{"formula": "Ru(0001) with one fcc-bound H atom per top-layer Ru atom", "case": "surface Ru atom (bonded to H and 12 Ru; 2.1 Å below the adsorbate-free surface's top heavy atom; one of 3 alike) beside intact adsorbed SiH3(NEt2), 0.99 nm⁻² coverage", "xc": "PBEsol ΔSCF on r²SCAN+rVV10 geometries", "remark": "its lab check passed, but had no case like this", "Ru 3d5/2 core-level binding energy (CLBE, Fermi-level reference, aligned to one measured peak) [eV]": 280.04, "Ru 3d5/2 CLS relative to the substrate component [eV]": 0.05}